At the r2SCAN meta-GGA level, Li3Er3Sb4 (I-43d) shows a density of 7.40 g/cm3.